Computed values

RbIrTaO6 (space group P4122), (100) surface / r2SCAN (remark: perhaps lowered by a distortion) / surface energy γ: 0.9 J/m2
Cd2YNaTe2Se2 (space group P-3m1), (0001) surface / r2SCAN+rVV10 / surface energy γ: 0.5 J/m2
LaPt3Se4 (space group Pm-3n), (110) surface / r2SCAN+rVV10 / surface energy γ: 0.7 J/m2
ThSeS (space group F-43m), (1 1 1) surface / r2SCAN+rVV10 / surface energy γ: 0.6 J/m2
keatite (silicon dioxide) (space group P4_32_12), (2 1 1) surface / r2SCAN (remark: may be polar) / surface energy γ: 2.0 J/m2; vs experimental value: SiO2 (phase not stated): mean surface energy 0.3 J/m²
Pd3Zn (space group P4/mmm), (103) surface / LDA / surface energy γ: 1.9 J/m2
OsRuRe (space group Cmcm), (1 1 0) surface / r2SCAN / surface energy γ: 3.3 J/m2
D019 trititanium aluminide, (30-31) surface / r2SCAN / surface energy γ: 2.2 J/m2
ordered Sn0.5Ge0.5Se0.5S0.5 (space group Pmc2_1), (0 0 1) surface / r2SCAN+rVV10 / surface energy γ: 0.3 J/m2
Sn4In4Ca (space group I4/mmm), (1 0 1) surface / r2SCAN (remark: perhaps lowered by a distortion) / surface energy γ: 0.4 J/m2
Gd2SrO4 (space group Pnma), (1 0 0) surface / r2SCAN / surface energy γ: 1.1 J/m2
ordered CdIn3SnAs0.5P4.5 (space group C2), (4 0 1) surface / r2SCAN+rVV10 / surface energy γ: 0.9 J/m2